## monoclinic Ta-W-Al compound Ta6W5Al (space group C2/m, No. 12), V(Ta) (q = 0) center (next to 1 Al, 6 Ta and 7 W), 24-atom cell
HISS results
density of states within about 0.4 eV of the Fermi level: 0.605 states/eV per atom

## triclinic zirconium rhenium telluride (Zr13Re2Te12) (space group P1, No. 1), close pair
PBEsol results
density of states within about 0.4 eV of the Fermi level: 0.589 states/eV per atom
interaction energy of the pair (negative for attraction): 1.157 eV

## monoclinic scandium gallium aluminum nitride (Sc2Ga3AlN6) (space group C2/m, No. 12), (100) facet, 9.1 Å film
HISS+SOC results
computed smallest direct gap: 2.788 eV

## tetragonal Mn-Pt-In compound MnPt12In3 (space group P4/mmm, No. 123), V(In) (q = 0) center (site 2 of 2), 32-atom cell, from the pure elements
PBEsol results
remark: doubtful
defect formation energy: 2.88 eV

## rhombohedral magnesium vanadium indium sulfide (Mg2VIn3S8) (space group R-3m, No. 166), Cu(i) (q = 0) center, 28-atom cell, from the pure elements
TM results
remark: doubtful: it includes the strain energy of another functional's geometry
defect formation energy: 0.43 eV

## triclinic Ti-Ni compound Ti13Ni2 (space group P-1, No. 2)
HSE06 results
density of states within about 0.4 eV of the Fermi level: 0.686 states/eV per atom

## monoclinic niobium tin sulfide (NbSn2S6) (space group C2/m, No. 12), atomically thin sheet, 2 layers
HSE06+D3(BJ) results
computed band gap: 0.00 eV

## Cr3Si-type trimolybdenum silicide, Sb(Si) center, 1 in 8
PBEsol results
substitution energy: 1.93 eV